Computed values

We ran ωB97X-D3(BJ) on gaseous EtCp (name: ethylcyclopentadienyl radical) and found that its unpaired spin population on the CH2 group from Hirshfeld analysis is 0.07, its Hirshfeld spin population of the carbon atom with no attached hydrogen is 0.36, its lowest CH group spin population (Hirshfeld) is -0.04 and its highest spin population of a single CH unit from Hirshfeld analysis is 0.37.